Calculated properties

* Zr(CH3CH(CH2)CH3)CpCl2 adsorbed on Al-terminated D023-ZrAl3(110): rev-vdW-DF2 r<sub>max</sub>(Zr–Cl), adsorbate-internal bonds 2.67 Å